DFT results

When a freestanding Hf0.5Zr0.5O2 membrane with (100) faces and 6 cation layers, derived from the polar oIII polymorph (Pca2_1) (polar axis ∥ c, Hf–Zr alternating planes, 1×2 cell, bare, 1 Ba on Hf and 1 V_O per 51 Å² cell, dopants one cation layer beneath the surface at the lower-vacuum-level face (as found before doping)) is calculated with PBEsol on r2SCAN+rVV10 geometries (remark: the same calculation in r2SCAN+rVV10 missed its lab check; includes a lasting rearrangement of the host), the segregation energy from the film's middle (negative if favorable) is -0.779 eV per Ba. When an O atom (bonded to 2 In and 1 Ga; 2.40 Å from the defect) at an O vacancy (charge +2; the missing O was bonded to 2 Ga; nearest metals Ga at 1.9 Å, Ga at 2.7 Å, Ga at 2.8 Å, In at 2.8 Å and Ga at 3.1 Å) in amorphous In-Ga oxide (In:Ga = 1:2) is calculated with LAK on r2SCAN geometries (remark: such values missed their lab check; a learned potential made the glass), the quadrupole coupling C_Q of ¹⁷O is 4.73 MHz. We ran ωB97M-V/C-PCM//B3LYP-D4 on the aqueous cleavage of the Si-Si bond of SiH2(NH2)-SiH3 (a cluster model of silicon-rich nitride) by water (+3 explicit H2O, pure H2O, associative) (remark: this method missed its lab check; the change with temperature is unreliable) and found that its log10 of the Eyring rate per bond in s⁻¹ (80 °C, in pure water) is 0.2 and its log10 of the Eyring rate per bond in s⁻¹ (160 °C, in pure water) is 1.0. When CHOH adsorbed on Mo(321) precovered with 5.4 I per nm² (1.11 nm² cell) is calculated with RPBE//rev-vdW-DF2 (remark: the same calculation in rev-vdW-DF2 missed its lab check on clean surfaces), the formation energy (against CH4(g), H2O(g) and H2(g)) is 2.82 eV and the change in adsorption energy from the clean surface (positive if weaker) is 1.09 eV. We ran r2SCAN+rVV10 on a gain peak (mostly the antisymmetric C-H stretch of CH3 bonded to N; the lower in wavenumber of 2 such) in the infrared difference spectrum (after less before, reacting groups only, field normal to the surface, 20 cm-1 line width) of the step Hf-O-H* + Hf(NMe2)4 → Hf-O-Hf(NMe2)3* + HNMe2 (earlier: HfCl4 binds at O-H and loses Cl as HCl, then H2O replaces the grafted group's Cl with OH, releasing HCl (three times)) on α-cristobalite SiO2(101) with 4.9 single silanols per nm² (1.6 nm² cell) (remark: such values missed their lab check in r2SCAN+rVV10; the product may have lower forms) and found that its harmonic wavenumber is 2976 cm-1. When the Langmuir–Hinshelwood step CH3OH* + O* → CH3O* + OH* on the (10-15) surface of Ru precovered with 8.9 O per nm² (1.35 nm² surface supercell) is calculated with rev-vdW-DF2 (remark: this method missed its lab check on clean surfaces' barriers; the layer rearranges into a higher form than its reference, and a lower one may exist; the search may have missed a lower arrangement of the layer; a lower minimum lies just before the saddle; the top lies below the separated reactants or products), the activation barrier from the separately adsorbed reactants is -0.09 eV. We ran harmonic transition-state theory on rev-vdW-DF2 on the reaction Ir(cod)(Cp)* → Ir(Cp)* + cod* on Ir(211) precovered with 1.6 (Cp) per nm² (1.82 nm² cell, cod: 1,5-cyclooctadiene) (remark: this method missed its lab check on clean surfaces' barriers; an adsorbate's ring lies on the surface, and has nearly left its metal; the barrier may be far too high, as the path may not begin at the reactant's lowest pose; the path may rise further; only an estimate, as no saddle converged; may be too fast, as any rise to the separated fragments isn't counted) and found that its log10 of the forward rate constant in s⁻¹ (200 °C) is -13.8, its log10 of the forward rate constant in s⁻¹ (300 °C) is -8.8 and its log10 of the forward rate constant in s⁻¹ (400 °C) is -5.3. When Zn_W substitutional defect in amorphous W2C (mean across local environments, one per site) is calculated with r²SCAN (remark: not checked against measurements; a learned potential made the glass; only 1 site gave a value; sites were chosen for an easy hop of the host's atom), the binding energy to a neighbouring W vacancy (positive if they attract) is -1.17 eV, the barrier to hop into a neighbouring W vacancy is 0.64 eV and the activation energy of the vacancy hop relative to W's own (barrier difference less binding) is 0.79 eV. When a freestanding (101) thin film (t = 1.12 nm) of dimolybdenum nitride [#141] (18 atomic layers thick, Mo outermost and Mo/N second on each side, 0.94 Å apart before relaxation, current in the [010] direction at 300 K) is calculated with PBEsol on rescaled r2SCAN geometries (remark: not checked against measurements), the ballistic conductance per width is 6.19 G₀/nm, the ballistic conductance per cross-sectional area is 0.429 ×10¹⁵ S/m², the ratio to the bulk's ballistic conductance per area is 0.450 and the ratio to the bulk's conductivity (at the same constant relaxation time) is 0.267. When a complex of La substituting for Hf and a Cu interstitial in m-hafnium oxide (charge 0, atom: O with 1 Cu at 1.96 Å, 2 Hf at 2.11 to 2.12 Å and 1 La at 2.44 Å, 2.0 Å from the defect) is calculated with HSE06 ΔSCF on r2SCAN geometries (remark: such values missed their lab check), the core-level O 1s binding-energy shift (relative to the same site in the perfect crystal) is 0.03 eV and the core-level O 1s binding-energy shift (relative to the mean over O's sites in the perfect crystal) is -0.23 eV. We ran HSE06-D3(BJ)//r2SCAN+rVV10 on the etch step *GaF + HF(g) → *GaF-F + H (on 1 P) (HF splitting its H-F bond; once the site has reacted with 1 HF) on GaP (110) surface, no adsorbates (surface unit cell of 1.25 nm²) (remark: not checked against measurements; other bonds change too; the product isn't quite the equation's) and found that its reaction energy (from the separated reactants to the product) is -0.84 eV. We ran HSE06 on r2SCAN geometries on a Zn atom (bonded to 4 O; 3.80 Å from the defect) at an O vacancy holding one H (charge +1; as H on metal; the missing O was bonded to 1 In and 3 Zn; nearest metals In at 1.8 Å, Zn at 2.1 Å, Zn at 2.3 Å, Zn at 3.1 Å and Zn at 3.3 Å) in indium zinc oxide (amorphous, 1 In per 1 Zn) (remark: such values missed their lab check; a learned potential made the glass; includes a lasting rearrangement of the glass) and found that its quadrupole coupling C_Q of ⁶⁷Zn is 35.1 MHz. When one Xe atom on free-standing graphene with a V_6 pore formed by removing one hexagonal ring (at its physisorption site) is calculated with rev-vdW-DF2 on r2SCAN+rVV10 geometries, the size of the largest atomic moment that opposes the main one (in its PAW sphere) is 0.52 μB and the size of the largest atomic moment (in its PAW sphere) is 0.52 μB. When Ge-doped BP (F-43m, 6.25% of P sites substituted, 2.7×10²¹ cm⁻³) (without spin-orbit coupling, periodic arrangement of neutral dopant atoms, undoped bulk r2SCAN cell dimensions) is calculated with HSE06 on r2SCAN geometries (remark: not checked against measurements), the shift on doping of the lowest level into which the valence band edge splits is -1.311 eV, the spectral weight of the lowest level into which the valence band edge splits is 9 %, the shift on doping of the second-lowest level into which the valence band edge splits is 0.419 eV and the spectral weight of the second-lowest level into which the valence band edge splits is 89 %. We ran RPBE ΔSCF on r2SCAN+rVV10 geometries on a surface Cu atom (bonded to 9 Cu, and to C of the adsorbate; 0.1 Å above the adsorbate-free surface's top heavy atom; one of 3 alike) beside the adsorbed product of the step CoCp(CO)2 → Co(C5H5)(CO)* + CO* on clean Cu(111) surface (coverage = 1.14/nm2) (remark: its lab check passed, but had no case like this; not fully relaxed in its magnetic state; the product may have lower forms) and found that its core-level Cu 2p3/2 binding energy (from the Fermi level, calibrated to one measured line) is 933.02 eV and its core-level Cu 2p3/2 binding-energy shift (relative to the substrate's own line) is 0.21 eV. We ran r²SCAN on a Ga atom (bonded to 6 O; 3.93 Å from the defect) at an O vacancy (charge +2; the missing O was bonded to 3 Ga; nearest metals Ga at 1.6 Å, Ga at 2.0 Å, Ga at 2.1 Å, In at 2.9 Å and Ga at 3.6 Å) in indium gallium oxide (amorphous, 1 In per 5 Ga) (remark: such values missed their lab check; a learned potential made the glass) and found that its quadrupole coupling C_Q of ⁷¹Ga is -24.4 MHz and its field-gradient asymmetry η is 0.36. We ran RPBE//r2SCAN+rVV10 on the reaction GaCl3(NMe3)* + 3 H* (on O) → Ga vacancy holding 3 H + GaCl3(NMe3)(g) at a top Ga atom (originally bonded to 3 O) on bare β-Ga2O3(010) (1.37 nm² cell) (remark: not checked against measurements; a state may be metastable; the surface is metastable, as it has a lower form) and found that its desorption energy of the etch product is 0.63 eV. We ran r²SCAN on an O atom (bonded to 3 In and 1 Ga; 3.17 Å from the defect) at an O vacancy (charge 0; the missing O was bonded to 2 In and 1 Ga; nearest metals In at 1.6 Å, Ga at 1.7 Å, In at 2.6 Å, In at 3.3 Å and In at 3.6 Å) in indium gallium oxide (amorphous, 2 In per 1 Ga) (remark: not checked against measurements; a learned potential made the glass; with the core hole its sign may differ) and found that its initial-state O 1s binding-energy shift (relative to its element's mean in the defect-free film) is 0.00 eV and its initial-state O 1s binding-energy shift (relative to the same atom without the defect) is -0.17 eV. We ran r2SCAN on HSE06 geometries on a complex of Zn on a lattice site and a Cr interstitial in silicon (charge -1, spin 5/2, about C3v symmetry, nucleus: Si with 4 Si at 2.32 to 2.41 Å and 1 Cr at 2.51 Å, 2.51 Å from the atom with the most spin, mean of 3 alike) (remark: the isotropic part lacks core polarization) and found that its isotropic ²⁹Si hyperfine coupling a is 8.90 MHz and its axial ²⁹Si hyperfine coupling b (A∥ = a + 2b) is 0.90 MHz. When C diffusion into the W(100) surface (1.2 C atoms per nm², from the lowest-energy adsorption site to the lowest-energy subsurface site at depth ≤ 2.15 Å) is calculated with r2SCAN+rVV10 + harmonic transition-state theory on rescaled rev-vdW-DF2 geometries and vibrations (remark: the same calculation in rev-vdW-DF2 missed its lab check), the log10 of the rate constant in s⁻¹ (200 °C) is -16.2, the log10 of the rate constant in s⁻¹ (300 °C) is -11.1 and the log10 of the rate constant in s⁻¹ (400 °C) is -7.4. We ran BEEF-vdW on rev-vdW-DF2 geometries on an ordered monolayer of the phosphonic acid C6H7O3P (R-PO(OH)2 → RPO3H* + H*, R = phenyl, H* on a surface anion) on clean (100) facet of MgO (remark: this kind of calculation missed its lab check; at one density or more, protons moved, so the layer isn't quite the equation's product; at one density or more, the molecules pull a cation off the surface, and may etch it) and found that its packing density with the lowest energy per molecule (out of 3.25, 3.79 and 4.55) is 3.79 molecules/nm². When vacancy-mediated Be diffusion in niobium disilicide [#180] (substitutional on the Si site, paired with a Si vacancy, chemical potentials limited by the elemental phases or spontaneous vacancy formation, competing compounds neglected) is calculated with optB86b-vdW on r2SCAN geometries (remark: the same calculation in r2SCAN missed its lab check; diffusion in real samples may be far faster), the activation energy of diffusion with equilibrium vacancies (Nb-rich) is 2.52 eV and the activation energy of diffusion with equilibrium vacancies (Si-rich) is 3.32 eV. When the reaction SiCl* → Cl* + Si* on Ru/Si-terminated CsCl-type RuSi(110) precovered with 14.4 Si per nm² (0.97 nm² cell) is calculated with rev-vdW-DF2 (remark: not checked against measurements; the surface itself rearranges; an adsorbed state may be short-lived), the reaction energy (each species adsorbed separately) is 0.03 eV. We ran RPBE on r2SCAN+rVV10 geometries on a Pca2_1 Hf0.5Zr0.5O2(111) ferroelectric capacitor with Rh(111) electrodes under short-circuit boundary conditions (6 cation planes thick, ordered alloy, fcc Rh strained to fit the film, abrupt single-domain model, polarization counted from cubic fluorite, with 1/2 H added for each outermost cation at its top interface, at the top electrode) (remark: the same calculation in r2SCAN+rVV10 missed its lab check; includes any change in the interface's bonding) and found that its change in the electron barrier on polarization switching (pointing away from the electrode minus toward it) is 0.00 eV.